1. Mg₃ZrCu₄ (Im3̄m, No. 229): PET-OMat-S (machine-learned potential) lowest ω_opt(Γ) (< 0 if imaginary) -35.73 cm-1